Calculated properties

r2SCAN predicts that the gallium antimonide GaSb (F4̄3m) (constant hydrostatic P = 8 GPa, tension ∥ [111], other σ_ij relaxed, σ and ε referenced to the state under P alone) has an enthalpy change ΔH at a tensile strain of 15% of 201.5 meV/atom, an enthalpy change ΔH at a tensile strain of 17.5% of 262.9 meV/atom, an enthalpy change ΔH at a tensile strain of 20% of 326.3 meV/atom, an enthalpy change ΔH at a tensile strain of 22.5% of 389.7 meV/atom and an enthalpy change ΔH at a tensile strain of 25% of 450.3 meV/atom.